Calculated properties

Task: estimate the vdW-DF2 result for a Bi(Si) center in palladium silicide Pd13Si2 (P-1, triclinic) (sublattice concentration 1/4).
Answer: mean density of states in a window of roughly ±0.4 eV centred on EF 0.884 states/eV per atom

Q: What does MS-PBEl give for AuPS2 (Pm, monoclinic) (remark: doubtful)?
A: The directionally averaged hole effective mass (harmonic mean) is 0.881 m0.

Task: estimate the r2SCAN+D3(BJ)-ATM result for a neutral N interstitial in MgRuAs (Pnma) (24-atom cell).
Answer: mean density of states in a window of roughly ±0.4 eV centred on EF 0.389 states/eV per atom

Q: What does SevenNet-l3i5 (machine-learned potential) give for CoCuNiPtRu4 (I4mm, tetragonal)?
A: The ΔH_mix relative to PtNi2CuRu4 (P4mm) and PtCo2CuRu4 (P4mm) is 5.467 meV atom⁻¹.